First-principles data

- Ta2Se9 (space group P-1), neutral Se vacancy (site 4 of 9), 44-atom cell: HSE12 (remark: doubtful: the cell, or its vacuum, may be too small for this result) calculated widest gap near the Fermi level 1.245 eV, calculated gap between filled and empty levels 1.245 eV
- K2CrOF5 (space group C2/c, no. 15), neutral He interstitial, 36-atom supercell: HSE03 calculated widest gap near the Fermi level 3.648 eV, calculated gap between filled and empty levels 3.648 eV, net spin moment of the cell 4 μB, largest spin moment on one atom 1.035 μB
- Rb2MnF5 (space group P4/mmm, no. 123), Pb atom occupying a Mn lattice site, 1 in every 4 substituted: PBEsol calculated widest gap near the Fermi level 0.540 eV, calculated gap between filled and empty levels 0.031 eV
- In4ClI3 (space group Cmmm, no. 65): HSE06 calculated widest gap near the Fermi level 1.532 eV, calculated gap between filled and empty levels 1.532 eV